formula, symmetry, case, theory, remark, result
monoclinic PtI3 (platinum triiodide), #15, "iodine vacancy, Wyckoff position 8f (0.13, 0.43, 0.14), chemical potentials set by the host's decomposition products", r2SCAN+rVV10 with HSE06 band edges, -, formation energy (EF = Eg/2) 0.80 eV
tetragonal ordered InAs0.5P0.5, #115, phosphorus vacancy, r2SCAN+rVV10 with HSE06 band edges, further charges may be stable, FWHM at 300 K of the luminescence from hole capture by a centre of charge -1 0.24 eV
rhombohedral Sc6WO12, #148, "neutral scandium vacancy, Sc-rich conditions", DFT (r2SCAN), -, E_form 13.12 eV
rhombohedral SrPb2As2, #166, -, hybrid DFT (HSE06), -, calculated monolayer bandgap Eg 1.23 eV
tetragonal AgAlSiSe4, #82, "(001) facet, top layer a half-occupied layer of Al, then 2 Se, from the bulk band edges", r2SCAN+rVV10, -, ionization energy 5.97 eV
CrVMoO7, P-1, "(010) surface, ending in O over CrO2, from the bulk band edges", r2SCAN+U, -, electron affinity (EA) 4.48 eV
triclinic Y4MgRh3O12, #2, "oxygen vacancy migration, path: the easiest", r2SCAN on a learned potential's paths, -, migration barrier 1.08 eV
monoclinic ZnMnSi2O6, #15, "(010) facet, top layer Zn (out of ZnO2), then 2 O (out of ZnO2) and Mn, from the bulk band edges", hybrid DFT (HSE06), -, electron affinity (EA) 2.50 eV